## ScHf3Ni2 (Pmc21)
r2SCAN results
spectral reflectance R(λ) at 450 nm: 44 %
spectral reflectance R(λ) at 550 nm: 46 %
spectral reflectance R(λ) at 633 nm: 52 %
spectral reflectance R(λ) at 650 nm: 52 %

## ScHf$_2$Rh (Immm, orthorhombic)
r2SCAN results
spectral reflectance R(λ) at 450 nm: 48 %
spectral reflectance R(λ) at 550 nm: 55 %
spectral reflectance R(λ) at 633 nm: 57 %
spectral reflectance R(λ) at 650 nm: 57 %

## Fe9Rh7 (Pm-3m)
r2SCAN results
spectral reflectance R(λ) at 450 nm: 59 %
spectral reflectance R(λ) at 550 nm: 57 %
spectral reflectance R(λ) at 633 nm: 54 %
spectral reflectance R(λ) at 650 nm: 53 %

## ZnIn8Bi2 (Immm)
r2SCAN results
spectral reflectance R(λ) at 450 nm: 81 %
spectral reflectance R(λ) at 550 nm: 82 %
spectral reflectance R(λ) at 633 nm: 83 %
spectral reflectance R(λ) at 650 nm: 83 %

## WFe5 (P4/mmm)
r2SCAN results
spectral reflectance R(λ) at 450 nm: 52 %
spectral reflectance R(λ) at 550 nm: 55 %
spectral reflectance R(λ) at 633 nm: 57 %
spectral reflectance R(λ) at 650 nm: 58 %

## ScHf2Zr5 (I4/mmm)
r2SCAN results
spectral reflectance R(λ) at 450 nm: 49 %
spectral reflectance R(λ) at 550 nm: 55 %
spectral reflectance R(λ) at 633 nm: 59 %
spectral reflectance R(λ) at 650 nm: 60 %

## CaCu2Sn2 (C2/m)
r2SCAN results
spectral reflectance R(λ) at 450 nm: 49 %
spectral reflectance R(λ) at 550 nm: 50 %
spectral reflectance R(λ) at 633 nm: 49 %
spectral reflectance R(λ) at 650 nm: 48 %

## Y$_6$Ga$_2$Al (Immm, orthorhombic)
r2SCAN results
spectral reflectance R(λ) at 450 nm: 47 %
spectral reflectance R(λ) at 550 nm: 51 %
spectral reflectance R(λ) at 633 nm: 53 %
spectral reflectance R(λ) at 650 nm: 53 %

## Ca$_2$Zn$_{15}$Al$_2$ (R-3m, rhombohedral)
r2SCAN results
spectral reflectance R(λ) at 450 nm: 74 %
spectral reflectance R(λ) at 550 nm: 72 %
spectral reflectance R(λ) at 633 nm: 68 %
spectral reflectance R(λ) at 650 nm: 67 %

## BaMg$_5$Zn$_2$ (Immm, orthorhombic)
r2SCAN results
spectral reflectance R(λ) at 450 nm: 67 %
spectral reflectance R(λ) at 550 nm: 70 %
spectral reflectance R(λ) at 633 nm: 72 %
spectral reflectance R(λ) at 650 nm: 71 %

## Sr$_4$Zn$_3$Sb$_8$ (I-42m, tetragonal)
r²SCAN+rVV10 results
spectral reflectance R(λ) at 450 nm: 35 %
spectral reflectance R(λ) at 550 nm: 23 %
spectral reflectance R(λ) at 633 nm: 45 %
spectral reflectance R(λ) at 650 nm: 50 %

## Rh10As4P (R-3m)
r2SCAN results
spectral reflectance R(λ) at 450 nm: 40 %
spectral reflectance R(λ) at 550 nm: 50 %
spectral reflectance R(λ) at 633 nm: 49 %
spectral reflectance R(λ) at 650 nm: 49 %

## Mn$_7$GaN$_2$ (P4/mmm, tetragonal)
r2SCAN results
spectral reflectance R(λ) at 450 nm: 41 %
spectral reflectance R(λ) at 550 nm: 45 %
spectral reflectance R(λ) at 633 nm: 47 %
spectral reflectance R(λ) at 650 nm: 47 %

## RhIrZn$_4$Si$_2$ (P-6m2, hexagonal)
r2SCAN results
spectral reflectance R(λ) at 450 nm: 43 %
spectral reflectance R(λ) at 550 nm: 40 %
spectral reflectance R(λ) at 633 nm: 46 %
spectral reflectance R(λ) at 650 nm: 46 %

## Fe$_4$Ir (I4/m, tetragonal)
r2SCAN results
spectral reflectance R(λ) at 450 nm: 51 %
spectral reflectance R(λ) at 550 nm: 54 %
spectral reflectance R(λ) at 633 nm: 57 %
spectral reflectance R(λ) at 650 nm: 58 %

## Cr$_2$MnCo (F-43m, cubic)
r2SCAN results
spectral reflectance R(λ) at 450 nm: 57 %
spectral reflectance R(λ) at 550 nm: 57 %
spectral reflectance R(λ) at 633 nm: 56 %
spectral reflectance R(λ) at 650 nm: 56 %